{"compound": "alpha-quartz SiO2", "space_group": "P3221, #154", "system": "Mg(Si)–Mg(Si) complex, charge -1, spin 1/2, about C1 symmetry", "method": "r2SCAN on HSE06 geometries", "net spin on all the Mg atoms [electrons]": 0.00, "net spin on all the O atoms [electrons]": 1.00, "net spin on all the Si atoms [electrons]": 0.01}